DFT results

PBEsol+D3(BJ) gives orthorhombic RbCd3HgAs3 (Pmm2, No. 25) (remark: doubtful: it includes the strain energy of another functional's geometry) an energy of mixing from RbHg4As3 and RbCd4As3 in the P4/mmm structure of 7.468 meV/atom.